When rhombohedral NaNpSe₂ in R-3m is calculated with r²SCAN+rVV10, the mh* (ab plane) is 0.88 m₀ and the c-axis hole effective mass is 2.0 m₀.

When triclinic Fr₂CuCr₄O₁₄·2H₂O in P-1 is calculated with r²SCAN+U, the hole effective mass along the b axis is 20 m₀.

When monoclinic YGaF₆ in C2/m is calculated with r²SCAN+rVV10, the hole effective mass along the b axis is 1.1 m₀, the hole effective mass at 10° from [101] is 7.8 m₀ and the hole effective mass at 13° from [10−1] is 30 m₀.

When avogadrite (KBF4) in Pnma is calculated with r2SCAN, the hole effective mass along the b axis is 18 m₀, the c-axis hole effective mass is 27 m₀ and the m*h,a is 44 m₀.

We ran r²SCAN+rVV10 on monoclinic Li(N₂H₄)(BH₄) in Cc and found that its m*h,a is 3.6 m₀ and its hole effective mass along the b axis is 8.4 m₀.

We ran r2SCAN on SrCaN2 in C2/m and found that its hole effective mass at 18 degrees from the crystallographic a direction is 2.0 m₀, its hole effective mass mh* at 18° from the (001) normal is 3.1 m₀ and its hole effective mass along the b axis is 5.3 m₀.

We ran r²SCAN+rVV10 on monoclinic CsKCdCl₄ in P2₁/m and found that its hole effective mass along the b axis is 0.55 m₀ and its hole effective mass at 2° from [101] is 27 m₀.

We ran r²SCAN+rVV10 on Rb4Ag2SbP in Amm2 and found that its c-axis hole effective mass is 2.2 m₀, its m*h,a is 4.1 m₀ and its hole effective mass along the b axis is 7.0 m₀.

When rhombohedral ordered W₀.₅Mo₀.₅O₃ in R3m is calculated with r2SCAN, the mh* (ab plane) is 1.9 m₀ and the c-axis hole effective mass is 2.1 m₀.

When triclinic C₁₀H₁₅ClN₄OSZn in P-1 is calculated with r²SCAN+rVV10, the hole effective mass at 24 degrees from the crystallographic a direction is 3.5 m₀, the hole effective mass at 24° from [111] is 8.3 m₀ and the hole eff. mass (9° from c) is 31 m₀.

We ran r2SCAN on tetragonal LaAgTa₂O₇ in I-4m2 and found that its mh* (ab plane) is 6.4 m₀ and its c-axis hole effective mass is 11 m₀.

We ran r²SCAN+rVV10 on monoclinic K₂PuSbTe₄ in P2/m and found that its hole effective mass along the b axis is 4.4 m₀ and its hole effective mass at 2 degrees from the crystallographic a direction is 6.1 m₀.